gallium mononitride, Li-for-Ga substitution paired with an Al-for-Ga substitution, charge 0, spin 1, about C1 symmetry, nucleus: Ga with 4 N at 1.92 to 1.96 Å, 1.96 Å from the atom with the most spin
functional: HSE06
⁶⁹Ga quadrupolar coupling constant C$_Q$: 15.9 MHz
nuclear quadrupole coupling asymmetry η: 0.39
Voronoi spin population of the atom: -0.005 electrons
s-projected spin magnetization within the atom's PAW sphere: -0.005 electrons
atomic p spin population ρ$_p$ (PAW sphere): -0.010 electrons
d-orbital spin population in the atom's PAW sphere: 0.010 electrons

beta-gallium sesquioxide, Se-for-O substitution, charge +3, spin 1/2, on the O site with 3 Ga at a mean 1.91 Å, about C1 symmetry, nucleus: Ga with 5 O at 1.89 to 2.03 Å and 1 Se at 2.63 Å, 2.63 Å from the atom with the most spin
functional: HSE06
remark: this charge is never the stable one
⁶⁹Ga quadrupolar coupling constant C$_Q$: -11.0 MHz
nuclear quadrupole coupling asymmetry η: 0.84
Voronoi spin population of the atom: 0.025 electrons
s-projected spin magnetization within the atom's PAW sphere: -0.001 electrons
atomic p spin population ρ$_p$ (PAW sphere): 0.003 electrons
d-orbital spin population in the atom's PAW sphere: 0.008 electrons